Q: What does rVV10 give for C2H9N4O4Sb (space group Cc)?
A: The hole mass (harmonic mean over directions) is 2.679 m_e.

Q: What does r²SCAN give for NaCdInCl6 (space group P312) (remark: doubtful)?
A: The hole mass (harmonic mean over directions) is 3.050 m_e.

Task: estimate the rev-vdW-DF2 result for GeClBr (space group C2/m) (4 GPa).
Answer: hole mass (harmonic mean over directions) 0.738 m_e

Task: estimate the r²SCAN+D3(BJ) result for C2MgN2Se2 (space group P21/c) (at 3 GPa).
Answer: hole mass (harmonic mean over directions) 0.798 m_e

Task: estimate the r²SCAN-L result for Rb3ClBr2 (space group P-3m1).
Answer: hole mass (harmonic mean over directions) 2.022 m_e

Task: estimate the PBEsol result for SrCaF4 (space group P4/mmm) (under biaxial strain of -3% in the (001) plane).
Answer: hole mass (harmonic mean over directions) 2.136 m_e, energy relative to the unstrained cell 13.54 meV/atom and mean in-plane stress, positive in tension -5.108 GPa

Task: estimate the r²SCAN+rVV10 result for TiPt2Se5Te (space group Cm) (remark: doubtful: the gap is so narrow that the bands may be inverted).
Answer: hole mass (harmonic mean over directions) 0.657 m_e

Task: estimate the LAK result for MgBi2O4 (space group C2/m) (6 GPa).
Answer: hole mass (harmonic mean over directions) 0.886 m_e

Task: estimate the r²SCAN result for triclinic magnesium pyrovanadate ((001) in-plane biaxial strain of +3%, no out-of-plane cell relaxation) (remark: doubtful).
Answer: hole mass (harmonic mean over directions) 3.405 m_e

Q: What does r²SCAN give for Pb4HgS5 (space group R-3m)?
A: The hole mass (harmonic mean over directions) is 0.362 m_e.

Task: estimate the LDA result for boron monoselenide (BSe) (space group Fmm2).
Answer: hole mass (harmonic mean over directions) 0.644 m_e

Task: estimate the r²SCAN+rVV10 result for Ge3Bi2Te6 (space group R-3m) (+5.4% shear strain between [1-100] and [0001]).
Answer: hole mass (harmonic mean over directions) 0.166 m_e, energy relative to the unstrained cell 3.139 meV/atom and shear stress 0.168 GPa